1. SiGe3N4O2 (P1, triclinic): PBE ΔHf -0.80 eV atom⁻¹